Computed values

An In atom (neighbours O at 2.04, 2.11, 2.15, 2.16 and 2.21 Å; nearest metal In at 3.13 Å; 2.56 Å from the defect) at an O vacancy (charge +1; the missing O was bonded to 2 In and 1 Ga; nearest metals Ga at 2.0 Å, In at 2.3 Å, In at 2.6 Å, Zn at 2.8 Å and In at 3.1 Å) in melt-quenched amorphous InGaZnO₄ (quench rate 270 K/ps) was studied in LAK on r²SCAN geometries (remark: not checked against measurements; a learned potential made the glass; the isotropic part lacks core polarization; this form is never the stable one in HSE06), where its A_iso(¹¹⁵In) equals 93.0 MHz, its smallest-magnitude principal value of the ¹¹⁵In hyperfine tensor equals 88.0 MHz, its principal hyperfine parameter A_ii of ¹¹⁵In (second largest in magnitude) equals 89.0 MHz and its largest-magnitude eigenvalue of the In-115 hyperfine matrix equals 103 MHz.